Calculations on NaCoGe2O6 (C222) with PBE+U yield an enthalpy of formation of -1.8 eV atom⁻¹.
With WC, we obtain for Ag4In7Sb (R3m) an average DOS within approximately ±0.4 eV of the Fermi level of 0.379 states/eV per atom.